DFT results

TM predicts that neutral interstitial C (Cᵢ) in Mg₁₄YSn (space group Amm2) (32-atom simulation cell, with respect to the elemental phases) (remark: doubtful: it includes the strain energy of another functional's geometry) has a formation energy of 0.4 eV. DFT (PBEsol) gives IrPt₄Pd₃ (space group I4/mmm) a density of states within about 0.2 eV of the Fermi level of 1.538 states/eV per atom, a shear modulus (Hill average) of 87.50 GPa, a Young's modulus (Hill average) of 236.6 GPa, an elastic constant C11 of 354.2 GPa, an elastic constant C12 of 226.5 GPa and an elastic constant C13 of 224.6 GPa. r2SCAN meta-GGA gives Ca₂Ir₄ZnP₃ (space group P4̄m2) a lattice constant a of 4.069 Å and a lattice constant c of 9.818 Å. DFT (PBEsol) predicts that BeCdSe₂ (space group Pmc2₁) has a volume of 22 Å³/atom. HSE12s gives the (10-10) surface of NiPo (space group P63/mmc) (10.8 Å film) a work function of 4.5 eV. DFT (PBEsol) predicts that the (10-11) surface of Yb5Si3 (space group P63/mcm) (11.9 Å film) has a work function of 2.8 eV. HSE06 hybrid DFT predicts that In₂AlGa₃N₆ (space group Pm) has a density of 6.118 g/cm³, a mean distance to the nearest neighbour of 1.956 Å, a lattice constant a of 4.602 Å, a lattice constant b of 3.266 Å, a lattice constant c of 9.929 Å and a β of the conventional cell of 90.04 °. HSE06 hybrid DFT predicts that the (100) surface of Au2Cu2SnBi (space group I4mm) (4.2 Å film) (remark: doubtful: it includes the strain energy of another functional's geometry) has a surface energy of 0.6 J/m2. r²SCAN+rVV10 predicts that the (100) surface plane of LiFeO₃ (space group Pnna) (film thickness 7.1 Å) (remark: not the ground state) has an ionization potential of 7.1 eV. OFR2 gives Ag3Pd3Cd2 (space group Fmmm) (remark: doubtful: it includes the strain energy of another functional's geometry) a formation energy of -0.2 eV/atom. DFT (PBEsol) predicts that Ti₃Ru₃Ni₂Al₂ (space group Amm2) has an elastic Debye temperature of 488.7 K. HSE06 hybrid DFT predicts that the (11-20) surface of Co4PdNi (space group P3m1) (5.1 Å film) (remark: doubtful: the run may have ended in a false, metastable or unconverged electronic or spin state) has a density of states within about 0.2 eV of the Fermi level of 0.194 states/eV per atom, a spin polarisation near the Fermi level of 64.35 % and a largest spin moment on one atom of 2.257 μB.